the first intermediate in the aqueous cleavage of the In-O bond of In(OH)2(H2O)-OIn(OH)2(H2O) (a cluster model of In2O3) by two HF (3 further explicit waters, etchant at 1 mol/L, its parts already together, a path on which the metal first binds the new group; at this point: with the bond whole and a new group other than water on the metal) was studied in ωB97M-V/SMD//B3LYP-D4, where its In-O Wiberg bond order (bond to the leaving group) equals 0.36, its net atomic charge of the indium centre from intrinsic atomic orbitals equals 1.59 e, its net atomic charge of the leaving O from IAO population analysis equals -0.92 e and its Wiberg bond order of the new In–F bond equals 0.43.